compound, symmetry, method, maximum squared thickness-shear coupling factor [%], largest effective transverse piezoelectric coefficient of a clamped film [C m⁻²], energy harvesting figure of merit in the optimum orientation [GPa]
α-GaPO4, P3121, r2SCAN, 4.5, 0.33, 2.2
half-Heusler CoSnV, F4̄3m, r2SCAN, 28.6, 4.07, 36.3
huntite-type B₄Ga₃O₁₂Y, -, r2SCAN, 11.9, 1.59, 25.5
orthorhombic AsCdGeP, I2₁2₁2₁, r2SCAN, 0.1, 0.12, 0.1
orthorhombic Ag₂BaS₄Si, I222, r2SCAN, 0.3, 0.19, 0.31
Al4C2SeS, I-4, r2SCAN, 0.2, 0.20, 0.5
tetragonal CaN₄Si₂Zn, I4̄, r2SCAN, 6.5, 1.13, 11.3
orthorhombic C₂H₂O₄Pb, P2₁2₁2₁, r²SCAN+rVV10 and r²SCAN, 1.9, 0.33, 0.88